At the r2SCAN meta-GGA level, C on P's site next to Mg on In's site in zinc-blende InP [F-43m] shows a lowest energy found relative to the nearest-neighbour configuration for defects 4.9 Å apart in charge state -2 of -0.14 eV.
According to r2SCAN meta-GGA, the tetragonal neodymium osmium silicide NdOs₂Si₂ (001) surface [I4/mmm] (Si termination above 2 Os and, on the other side, Nd termination above Si) has an averaged surface energy E_surf of 1.63 J m-2 and an azimuthally averaged mean surface stress (tensile > 0) of 0.3 N/m.